TiFe2In [#123], collinear uudd ordering | WC (remark: doubtful: it includes the strain energy of another functional's geometry) | energy referenced to the calculation started from parallel spins: 7.466 meV per Fe atom